First-principles data

Compound, Space group, Method, V/N [Å3/atom]
ZnCdO2, P4/mmm, PET-OMAD-S (machine-learned potential), 11.5